DFT results

Within RPBE on r2SCAN+rVV10 geometries, a short-circuited capacitor of tetragonal P4mm PbZr0.5Ti0.5O3(001) with Ni-terminated NiAl(001) electrodes (16 cation planes thick, ending in (Zr,Ti)O2 below and PbO above, ordered alloy, CsCl-type NiAl strained to fit the film, abrupt single-domain model, polarized away from the top interface) (remark: not checked against measurements; carriers spilled into the film in r2SCAN+rVV10, so barriers and fields reflect a pinned band edge, not the interface) is found to have an out-of-plane electric field E_film (negative if opposed to the polarization P) of -5.3 MV/cm.